Compound	Space group	Case	Method	Remark	Result
orthorhombic TiCu$_2$(010)	Cmcm	6.8 Å thick film	SCAN+rVV10	-	computed bandgap 0.00 eV
monoclinic Ba$_2$Sc$_2$CuAgSe$_6$	Pm	-	HSE06 hybrid DFT	-	enthalpy of mixing ΔH$_{mix}$ from the P21/m end members BaScCuSe$_3$ and BaScAgSe$_3$ 6.592 meV per atom
tetragonal TaRu$_3$Si$_2$	P4/mmm	neutral C interstitial, 24-atom supercell, elemental reference states	MACE-MPA-0 (machine-learned potential)	-	energy of formation -0.37 eV
tetragonal La$_2$NBi(100)	P4/nmm	4.8 Å thick film	DFT (PBEsol)	-	E$_{surf}$ 0.77 J/m2
B20 RuSi	-	Pt substituting for Ru, 1 in every 16 substituted	mBEEF	doubtful: the moment doesn't fit the electron count, so bands are partly filled on this k-mesh	net spin magnetization integrated over the cell 0.961 Bohr magnetons; maximum site-projected spin moment 0.122 Bohr magnetons
monoclinic ZnGePAs(010)	Cc	7.8 Å thick film	HSE06 hybrid DFT	-	E$_{surf}$ 0.73 J/m2
monoclinic ordered Ag$_4$Al$_{1.5}$Ga$_{1.5}$	Pm	-	r2SCAN meta-GGA	-	cell volume per atom 16.8 Å³ per atom
Nb5Te4	I4/m	B substituting for Te, 1 in 12	r2SCAN+SOC	-	mean density of states in a window of roughly ±0.4 eV centred on E$_F$ 0.541 states/eV per atom
tetragonal La$_3$GeN	P4/mbm	-	PET-OMat-S (machine-learned potential)	-	cell volume per atom 25.4 Å³ per atom
PbCdSn2Te4	C2/m	-	PET-OMat-S (machine-learned potential)	-	bulk modulus K 40 GPa
orthorhombic La$_3$BiO$_7$	Cmcm	-	HSE06 hybrid DFT	-	unit cell dimension a 7.839 Å; b 11.16 Å; lattice constant c 7.962 Å
Tl2MnGeCl6	R-3	neutral Ge-on-Tl antisite, 30-atom cell	HSE06 hybrid DFT	not the ground state	computed energy of the lowest unoccupied state relative to the highest occupied state 1.352 eV; net spin magnetization integrated over the cell 16 Bohr magnetons; maximum site-projected spin moment 4.577 Bohr magnetons
tetragonal CaPbTe$_2$	P4/mmm	-	DFT (PBEsol)	-	arithmetic mean of the Voigt and Reuss shear moduli 23.80 GPa; Hill-averaged Young's modulus 60.29 GPa; elastic tensor component C$_{11}$ 75.36 GPa; elastic tensor component C$_{12}$ 44.05 GPa; elastic tensor component C$_{13}$ 9.81 GPa; elastic tensor component C$_{33}$ 109.8 GPa
monoclinic ZrTiC(001)	C2/m	10.8 Å thick film	r2SCAN meta-GGA	-	computed bandgap 0.00 eV
monoclinic Zr$_2$Nb$_9$	C2/m	-	r2SCAN meta-GGA	-	mean separation ⟨d⟩ between zirconium and its 8 closest neighbors 2.979 Å
trigonal AgCu$_3$Al$_2$	P3m1	neutral Ag vacancy, cell size N$_{atoms}$ = 54	GAM	-	mean density of states in a window of roughly ±0.4 eV centred on E$_F$ 0.287 states/eV per atom
tetragonal Ca$_4$Au$_5$In(110)	P4/mmm	5.0 Å thick film	DFT (PBEsol)	-	electron work function 2.98 eV
Ba2ZnAsSb	P21/m	-	MACE-MPA-0 (machine-learned potential)	-	cell volume per atom 35.9 Å³ per atom
orthorhombic Ca$_2$SnS$_4$	Pbam	-	r2SCAN meta-GGA	-	enthalpy of formation -1.60 eV atom⁻¹
ordered Cd$_{0.8}$Zn$_{0.2}$S	-	thin (010)-oriented layer, roughly 10 Å in thickness, a {110} face of the cubic parent, outermost sulfur substituted with selenium	TASK	-	electron affinity (EA) 3.17 eV
triclinic PbBi$_3$Fe$_3$TiO$_{12}$	P1	neutral O vacancy (site 12 of 12), cell size N$_{atoms}$ = 40	vdW-DF-cx	not the ground state	net spin magnetization integrated over the cell 28 Bohr magnetons; maximum site-projected spin moment 3.884 Bohr magnetons
Ge11C	C2	-	SCAN	-	computed energy of the lowest unoccupied state relative to the highest occupied state 0.181 eV
zincblende CdSe	F$\bar{4}$3m	Be substituting for Cd, 1 in every 16 substituted	HSE06 hybrid DFT	-	unit cell dimension a 6.076 Å; average bond length at the dopant site (4 nearest neighbors) 2.293 Å; ΔV/V (per-atom volumes) -3.260 %
MnFeAl2	Fm-3m	-	DFT (PBEsol)	-	lowest ω$_{opt}$(Γ) (< 0 if imaginary) 212.4 cm⁻¹